Simulation summary

rhombohedral ordered SrSc7Hf6.5Ti1.5N16 (R-3m, no. 166) was studied in a learned potential, on a structure that the potential relaxed and DFT didn't, where its volume by a learned potential, on a structure that it relaxed and DFT didn't equals 11.47 Å³ per atom, its formation energy by a learned potential, on a structure that it relaxed and DFT didn't equals -1.932 eV per atom and its energy above rivals by a learned potential, on a structure that it relaxed and DFT didn't equals 56 meV per atom.

Within a learned potential, on a structure that the potential relaxed and DFT didn't, Ge2Nb3V6S6 (P-62m) is found to have a volume by a learned potential, on a structure that it relaxed and DFT didn't of 16.12 Å³ per atom, a formation energy by a learned potential, on a structure that it relaxed and DFT didn't of -0.843 eV per atom and an energy above rivals by a learned potential, on a structure that it relaxed and DFT didn't of 106 meV per atom.

triclinic Na8CdSb2O10 (P-1, no. 2) was studied in a learned potential, on a structure that the potential relaxed and DFT didn't, where its volume by a learned potential, on a structure that it relaxed and DFT didn't equals 12.04 Å³ per atom, its formation energy by a learned potential, on a structure that it relaxed and DFT didn't equals -1.775 eV per atom and its energy above rivals by a learned potential, on a structure that it relaxed and DFT didn't equals 19 meV per atom.

Within a learned potential, on a structure that the potential relaxed and DFT didn't, trigonal Li6Ru7Ir2 (P-3c1, no. 165) is found to have a volume by a learned potential, on a structure that it relaxed and DFT didn't of 14.26 Å³ per atom, a formation energy by a learned potential, on a structure that it relaxed and DFT didn't of 0.083 eV per atom and an energy above rivals by a learned potential, on a structure that it relaxed and DFT didn't of 138 meV per atom.